* Ba$_{2}$BiNbO$_{6}$ (#15), germanium substituting for bismuth, 1 in 4: r2SCAN+rVV10 (remark: doubtful: it includes the strain energy of another functional's geometry) substitution energy 0.2 eV
* RuCu$_{3}$O$_{6}$ (#148), rhodium substituting for ruthenium (site 1 of 2), 1 in 4: r²SCAN (remark: doubtful) substitution energy 1.3 eV
* Sr2Cr3As2O2 (C2), Te substituting for As, 1 in 8: GGA-PBEsol substitution energy 0.5 eV
* Nb6MnAl (Pm-3), Cr substituting for Mn, 1 in 4: GGA-PBEsol substitution energy 0.4 eV